crystal  space group  observed  functional  result
PdCrF$_{6}$  P-1, no. 2  -  r2SCAN+U  first-order pressure coefficient of the electronic gap 2.8 meV/GPa; calculated slope of E$_{g}$ versus the natural logarithm of volume -0.14 eV; calculated rate of change of the minimum vertical gap with the natural logarithm of volume -0.41 eV; logarithmic volume derivative of the magnetic moment 0.02; bulk modulus of elasticity 47.7 GPa
Ba7H12Cl2  P-6  -  r²SCAN  first-order pressure coefficient of the electronic gap -45.9 meV/GPa; calculated slope of E$_{g}$ versus the natural logarithm of volume 1.51 eV; calculated rate of change of the minimum vertical gap with the natural logarithm of volume 1.51 eV; bulk modulus of elasticity 32.8 GPa
Mg$_{3}$In$_{2}$Se$_{6}$  R3, no. 146  -  r2SCAN+rVV10  first-order pressure coefficient of the electronic gap 17.7 meV/GPa; calculated slope of E$_{g}$ versus the natural logarithm of volume -0.61 eV; calculated rate of change of the minimum vertical gap with the natural logarithm of volume -0.61 eV; bulk modulus of elasticity 34.6 GPa
La$_{6}$Ge$_{3}$S$_{14}$  P3, no. 143  -  r²SCAN  first-order pressure coefficient of the electronic gap -32.5 meV/GPa; calculated slope of E$_{g}$ versus the natural logarithm of volume 2.08 eV; calculated rate of change of the minimum vertical gap with the natural logarithm of volume 1.15 eV; bulk modulus of elasticity 64.0 GPa
Sr2BiCrO6  C2/m  -  r2SCAN+U  first-order pressure coefficient of the electronic gap 9.3 meV/GPa; calculated slope of E$_{g}$ versus the natural logarithm of volume -1.39 eV; calculated rate of change of the minimum vertical gap with the natural logarithm of volume -1.90 eV; logarithmic volume derivative of the magnetic moment 0.13; bulk modulus of elasticity 149 GPa
AgGaSnSe4  I-4  -  r2SCAN+rVV10  first-order pressure coefficient of the electronic gap -4.3 meV/GPa; calculated slope of E$_{g}$ versus the natural logarithm of volume 0.15 eV; calculated rate of change of the minimum vertical gap with the natural logarithm of volume 0.15 eV; bulk modulus of elasticity 34.3 GPa
Bi$_{4}$As$_{2}$Se$_{3}$  P-3m1, no. 164  -  r2SCAN+rVV10  first-order pressure coefficient of the electronic gap -142 meV/GPa; calculated slope of E$_{g}$ versus the natural logarithm of volume 5.66 eV; calculated rate of change of the minimum vertical gap with the natural logarithm of volume 5.66 eV; bulk modulus of elasticity 39.8 GPa
RbPb  I4$_{1}$/acd, no. 142  -  r²SCAN  first-order pressure coefficient of the electronic gap 86.2 meV/GPa; calculated slope of E$_{g}$ versus the natural logarithm of volume -0.99 eV; calculated rate of change of the minimum vertical gap with the natural logarithm of volume 2.01 eV; bulk modulus of elasticity 11.5 GPa
SrLaAgS$_{3}$  C2/m, no. 12  -  r2SCAN+rVV10  first-order pressure coefficient of the electronic gap -55.3 meV/GPa; calculated slope of E$_{g}$ versus the natural logarithm of volume 3.22 eV; calculated rate of change of the minimum vertical gap with the natural logarithm of volume 3.18 eV; bulk modulus of elasticity 58.2 GPa
C$_{4}$H$_{10}$CuIN$_{2}$  C2/m, no. 12  -  r2SCAN+rVV10  first-order pressure coefficient of the electronic gap 110 meV/GPa; calculated slope of E$_{g}$ versus the natural logarithm of volume -1.47 eV; calculated rate of change of the minimum vertical gap with the natural logarithm of volume -1.47 eV; bulk modulus of elasticity 13.3 GPa
Ba2CuHgO4  P4/mmm  Ba2CuHgO4 (Hg-1201, P4/mmm): bulk modulus = 69.4 GPa (optimally doped)  r²SCAN  first-order pressure coefficient of the electronic gap 4.6 meV/GPa; calculated slope of E$_{g}$ versus the natural logarithm of volume -0.33 eV; calculated rate of change of the minimum vertical gap with the natural logarithm of volume -0.17 eV; logarithmic volume derivative of the magnetic moment 0.13; bulk modulus of elasticity 71.1 GPa
C$_{13}$H$_{15}$NO$_{3}$  P-1, no. 2  -  r2SCAN+rVV10  first-order pressure coefficient of the electronic gap -78.6 meV/GPa; calculated slope of E$_{g}$ versus the natural logarithm of volume 0.92 eV; calculated rate of change of the minimum vertical gap with the natural logarithm of volume 0.92 eV; bulk modulus of elasticity 11.8 GPa